r²SCAN+D3(BJ)-ATM predicts that the (101) surface of La2Pt2Au (P4/mbm) (12.1 Å film) has a work function of 2.69 eV.
r²SCAN predicts that Ir₂Co₃Ag(112̄0) (P3m1) (film thickness 8.0 Å) has a work function of 4.47 eV.